Computed values

Task: estimate the PBEsol+D3(BJ) result for CdPSeTe2 [No. 12].
Answer: hole eff. mass (directional harmonic avg.) 0.316 m0